When one copper atom on free-standing monolayer 1H-MoS2 with one molybdenum vacancy (at its adsorption site) is calculated with r²SCAN+rVV10, the Bader charge of Cu is 0.59 e, the Hirshfeld moment of Cu is 0.03 μB, the net spin moment is 1 μB, the shortest Cu-S distance is 2.25 Å and the shortest Cu-Mo distance is 2.93 Å.
We ran DD-PBE0 on the O2 interstitial in amorphous In-Ga oxide with a cation ratio of In:Ga = 1:1 (void-adjacent site where it sits as triplet O2 in charge state 0, neither O bonded to a metal) (remark: a learned potential made the glass; not checked against measurements, and a related check on crystals missed; one site in one model) and found that its effective correlation energy U is 0.16 eV.
We ran optB88-vdW//rev-vdW-DF2 on MoOCl3/Mo(110) (remark: the same calculation in rev-vdW-DF2 missed its lab check on binding energies; some starts fell apart, so it may be short-lived) and found that its harmonic free energy of adsorption at 10 Pa (200 °C) is -3.75 eV, its harmonic free energy of adsorption at 10 Pa (300 °C) is -3.44 eV and its harmonic free energy of adsorption at 10 Pa (400 °C) is -3.14 eV.
We ran B2GP-PLYP-D3(BJ)//ωB97X-D3(BJ) on gaseous TaCl4 (name: tantalum tetrachloride) (remark: not checked against measurements; a ground state's spin is unsure) and found that its adiabatic electron affinity is 1.74 eV and its anion vertical detachment energy is 2.20 eV.